{"formula": "amorphous MoO3 surface (4.1 OH nm⁻²) representing the native oxide on Mo relative to the amorphous SiO2 surface (4.1 OH nm⁻²)", "case": "initial uptake of HfCl4 after the inhibitor trimethoxy(propyl)silane (100 Pa; a layer with a one-molecule gap in each cell wherever it stays), under 10 Pa of precursor", "xc": "transition-state theory on HSE06-D3(BJ)//r²SCAN+rVV10 (no better than guessing on published processes)", "remark": "r2SCAN+rVV10 missed its lab check on sticking probabilities; first steps on ideal surfaces, not a film's selectivity; one patch of a glass that a learned potential made; the slab has a lower form; this approach missed its lab check on selectivity; uptake on oxidised Mo is rough", "lg of the uptake rate on surface-oxidised Mo relative to that on SiO2, at 150 °C": -0.2, "lg of the uptake rate on surface-oxidised Mo relative to that on SiO2, at 250 °C": -0.4, "lg of the uptake rate on surface-oxidised Mo relative to that on SiO2, at 350 °C": -0.7}